{"compound": "clean Si(111)-2×2 with adatoms", "system": "reaction SiH3Cl(g) → SiH3* + Cl* (dissociative adsorption; SiH3 goes to the Si rest atom and Cl to the Si adatom) at an adatom and the nearest rest atom (bare Si and bare Si), 1.54 nm² supercell", "method": "r2SCAN+rVV10", "remark": "this method missed its lab check on barriers", "activation barrier (from the adsorbed state) [eV]": 0.15, "transition-state energy (relative to the separated reactants) [eV]": -0.21, "reverse barrier [eV]": 1.91, "overall barrier (largest rise from any state to a later one) [eV]": 0.15}
{"compound": "SiO2(101) (α-cristobalite) with 4.9 F nm⁻²", "system": "etch step (*O)SiF3 + CH3F(g) → *OCH3 + SiF4(g) (CH3F breaking the last Si-O back bond; once the site has reacted with 2 HF), 1.63 nm² surface cell", "method": "ωB97M-V//r2SCAN+rVV10", "remark": "r2SCAN+rVV10 missed its lab check on barriers", "activation barrier (from the adsorbed state) [eV]": 2.92, "transition-state energy (relative to the separated reactants) [eV]": 2.50, "reverse barrier (from the adsorbed products) [eV]": 2.93, "overall barrier (largest rise from any state to a later one, desorption included) [eV]": 2.92}